First-principles data

Compound & Theory & Mo-C distance in the transition state (breaking bond) [Å] & Magnitude of the transition state's imaginary frequency (rigid slab) [cm-1] & Net Bader charge on the adsorbate in the transition state [e] & Zero-point correction to the forward barrier [eV] \\
\hline
reaction Mo(CH2CHCH2)Cp(CO)2* → MoCp(CO)2* + CH2CHCH2* on Mo(111) & rev-vdW-DF2 & 2.65 & 78 & -2.31 & -0.03 \\